DFT results

Q: What does AM05 give for Ta4VS8 (tantalum vanadium sulfide) (space group Cm)?
A: The net magnetization is 0.19 μB/atom.

Task: estimate the MACE-MPA-0 (machine-learned potential) result for HfZr3Ta2W2Si4 (space group Pm).
Answer: formation energy from the elements -0.69 eV/atom

Task: estimate the r2SCAN result for Sn substituting for Ni in Ni (space group Fm-3m) (1 in 27).
Answer: cell length a 3.514 Å, ⟨d⟩ from the doped site to its 12 NNs 2.538 Å and volume change per atom 3.308 %

Task: estimate the r2SCAN result for a (010) slab of MoRuGe4 (molybdenum ruthenium germanide) (space group P21/m) (film 7.0 angstroms in thickness).
Answer: work function Φ 4.62 eV

Task: estimate the HSE06 result for Al substituting for Zn (site 1 of 3) in Cd3HgZn3Te7 (space group R3m) (1 in 9).
Answer: calculated maximum gap around the Fermi energy 0.720 eV and calculated E_LUMO − E_HOMO 0.000 eV

Q: What does PBEsol give for V_{Si}⁰ (site 1 of 7) in Sn3Si7 (tin silicide) (space group Imm2) (30-atom simulation cell)?
A: The density of states within about 0.4 eV of the Fermi energy is 0.219 states/eV per atom.

Q: What does PBEsol give for V_{Bi}⁰ in MgAu2Bi intermetallic (space group P4/mmm) (32-atom simulation cell)?
A: The density of states within about 0.4 eV of the Fermi energy is 0.357 states/eV per atom.

Q: What does HSE06 give for CuOSSc (space group P4/nmm)?
A: The conduction-band effective mass is 0.45 m0.

Q: What does r2SCAN give for a thin (0001)-oriented layer of MnIr2Al4 intermetallic (approximately 13 Å thick, indexed in the ordered unit cell, with Ga on the outermost Al sites)?
A: The work function Φ is 4.45 eV.

Q: What does rev-vdW-DF2 give for TiTaRu2 (space group Cmmm)?
A: The density of states within about 0.4 eV of the Fermi energy is 1.060 states/eV per atom.

Q: What does PBEsol give for Al substituting for Pt in A15 Mo3Pt (space group Pm-3n) (1 in 8)?
A: The substitution energy is -0.44 eV.

Q: What does PBEsol+D3(BJ) give for the (111) surface of antifluorite Mg2Ge (space group Fm-3m) (11.0 Å film)?
A: The E_vac − E_CBM is 2.87 eV.

Task: estimate the r2SCAN result for MoN2Na4OS (space group P1) (remark: doubtful).
Answer: harmonic average of the effective mass of holes over crystal directions 4.792 m0

Task: estimate the HSE06 result for KGaPo2 (space group I4/mcm).
Answer: volume 35.2 Å^3/atom

Q: What does MACE-MPA-0 (machine-learned potential) give for Te_{Se} in Pd2S3Se (space group P21) (1/4 substitution) (remark: doubtful: it includes the strain energy of another functional's geometry)?
A: The substitution energy is 0.07 eV.

Task: estimate the LDA result for the Ge3SSeTe(010) surface (space group Cm) (film 7.9 angstroms in thickness).
Answer: E_vac − E_CBM 4.21 eV